Simulation summary

| formula | symmetry | case | theory | remark | result |
|---|---|---|---|---|---|
| fluorinated α-Al2O3(0001), with 10.2 F per nm² | - | reaction AlI* + F* + SiI4(g) → AlI2* + SiFI3(g) at a top Al atom (originally bonded to 3 F and 3 O), in a rebuilt form of the surface, 1.37 nm² cell | HSE06-D3(BJ)//r2SCAN+rVV10 | not checked against measurements; a state may be metastable; the starting site has a lower form; the surface has many rebuilt forms, and lower ones may exist | reaction energy of ligand uptake -0.30 eV |
| product-complex minimum on the gas-phase potential energy surface for CH$_{3}$CH$_{2}$SH + Si(OCH$_{3}$)(OSiH$_{3}$)$_{3}$ → Si(OH)(OSiH$_{3}$)$_{3}$ + CH$_{3}$CH$_{2}$SCH$_{3}$ | - | singlet; second reactant: a molecular model of a methoxy group; surface modeled: silica | PBE0-D3(BJ)//ωB97X-D3(BJ) | not checked against measurements | enthalpy change from the free reactants at 298 K -84.8 kJ mol⁻¹ |
| HfBr + Cl⁻ channel of DEA to gaseous HfClBr | - | - | r2SCAN-D4//ωB97X-D3(BJ) | not checked against measurements | thermodynamic threshold energy at 0 K 1.86 eV |
| Cu(111) with adsorbed CCCHCHO | - | - | rev-vdW-DF2 | this method missed its lab check | E$_{form}$ (ref. CH$_{4}$(g), H$_{2}$O(g), H$_{2}$(g)) 6.57 eV |
| diamond cubic silicon | Fd-3m | Sc$_{\mathrm{i}}$ center, charge +3, atom: Si with 4 Si at 2.33 to 2.47 Å and 1 Sc at 2.54 Å, 2.5 Å from the defect | PBEsol ΔSCF on r2SCAN geometries | such values missed their lab check; one k-point can split like atoms by about 0.3 eV; the frozen core may make Si's shifts 10 to 20% too large; less sure, as charge may have moved towards the hole | Si 2p core-level shift (CLS) referenced to the ideal bulk crystal 1.33 eV |
| Nb(N(CH$_{3}$)$_{2}$)5/SiHCl$_{3}$/H$_{2}$ thermal ALD of NbSi$_{2}$ on Si-terminated NbSi$_{2}$(10-12) | - | doses: 10 Pa for 2 s then 100 Pa for 10 s then 100 Pa for 10 s, with 5 s purges | a mean-field microkinetic model on rev-vdW-DF2 (worse than guessing on published processes) | this model missed its lab check; growth from the precursor alone may be false; the model has no sink for the precursor's carbon, so any that stays limits growth; saturation is unsure, as dense layers rebuild the surface; no growth of NbSi2, with solid Si3N4 favoured; that may be false, as this functional puts deposition too far uphill; not yet steady | net Nb atom uptake per ALD cycle at 100 °C 0.00 atoms/nm²; net Si atom uptake per ALD cycle at 100 °C 0.00 atoms/nm² |
| SiCl$_{2}$F* dissociation to SiCl$_{2}$* + F* on Si-terminated IrSi(011) (cell axes ordered b < a < c) | - | - | optB88-vdW//rev-vdW-DF2 | not checked against measurements | ΔE of reaction with adsorbates at infinite separation -0.50 eV |
| HfSiO4 | I41/amd | vacancy of Hf, net spin 2 μB at charge +2 and 1 μB at charge +1, in a metastable form at charge +1 | DD-r2SCAN | - | generalised configuration coordinate offset ΔQ between the +2 and +1 charge states 2.69 amu^½ Å; largest atom displacement on changing charge state, +2/+1 0.17 Å |
| W(110) (clean surface) | - | reaction [C4H7O]* + MoOCl4 → Cl* + [C4H7O]MoOCl3* at a full inhibitor layer of butanal (bound by butanal → C4H7O* + ½ H2; 4.0 per nm²), surface cell area 1.48 nm², p = 10 Pa | transition-state theory on r2SCAN+rVV10 | not checked against measurements; from a constrained structure, not a true saddle; the top may be a constrained point on the way into the layer; with estimated vibrations | log10 of the rate constant of the reverse reaction in s⁻¹ at 400 °C 7.9 |
| substitutional Cl at the O site in a-InGaZnO with In:Ga:Zn = 2:2:1 | - | averaged over sites | HSE06 (relaxed in HSE06) | a learned potential made the glass; not checked against measurements; some of its traps are shallow in r2SCAN, and may ionise in a larger cell | (-/+) charge transition level below the CBM -0.57 eV |
| rhodium silicide | Pnma | N hopping between interstitial positions, in the direction of most rapid transport, [010] | RPBE + harmonic transition-state theory on rescaled r2SCAN geometries and vibrations | not checked against measurements | log10 of the diffusion coefficient in m²/s at 100 °C -17.4; log10 of the diffusion coefficient in m²/s at 400 °C -12.5; log10 of the diffusion coefficient in m²/s at 800 °C -10.2; diffusion activation energy Q (from the slope of the Arrhenius plot at 400 °C) 0.81 eV; base-10 logarithm of the Arrhenius prefactor for diffusion in m²/s at 400 °C -6.4 |
| Mo(110) with adsorbed Al(CH$_{3}$)$_{2}$F | - | - | detailed balance with unit sticking on r2SCAN+rVV10//rev-vdW-DF2 | the same calculation in rev-vdW-DF2 missed its lab check on binding energies; a pose with a barely broken bond is lower; some starts fell apart, so it may be short-lived | log10 of the rate constant for desorption in s⁻¹ at 200 °C -3.5; log10 of the rate constant for desorption in s⁻¹ at 300 °C 0.2; log10 of the rate constant for desorption in s⁻¹ at 400 °C 2.8 |
| hydroxylated MgO(111), with 13.1 bridging OH per nm², after adsorbing 8.7 HF per nm² | - | removal of one surface atom as MgF2(g), 0.92 nm² cell | r2SCAN+rVV10 | not checked against measurements; a rebuilt layer, which a real surface needn't reach; an upper bound | removal energy of the most easily removed site found, with surface species providing any ligands 7.39 eV |
| amorphous indium gallium zinc oxide with an atomic ratio of In:Ga:Zn = 1:1:4 | - | Zn atom (bonded to 4 O; 2.73 Å from the defect) at interstitial H (charge +1; as a hydroxyl; nearest metals Zn at 2.5 Å, Zn at 2.5 Å, Zn at 2.6 Å, Zn at 2.7 Å and Ga at 3.2 Å) | LAK on r2SCAN geometries | such values missed their lab check; a learned potential made the glass | zinc-67 quadrupolar coupling C_Q -21.1 MHz |
| a shorted capacitor of polar (Pca21) Hf0.5Zr0.5O2 (001) between Rh(110) electrodes | - | 8 cation planes thick, ordered alloy, fcc Rh strained to fit the film, abrupt single-domain model, polarization counted from cubic fluorite, polarized from bottom to top, with one O vacancy in the outermost layer at the top interface, one per 79 Å², neutral cell | LDA on r2SCAN+rVV10 geometries | not checked against measurements | uncorrected E$_{vac}$ relative to O$_{2}$ at 0 K 4.07 eV |
| wz-CoO(0001) with 5.7 bridging OH nm⁻², as a model of the native oxide on cobalt | - | reaction OH* + aniline → NHPh* + H2O, cell footprint 1.40 nm² | r2SCAN+rVV10 | - | final-state (FS) bond length of the new Co–N bond 2.06 Å |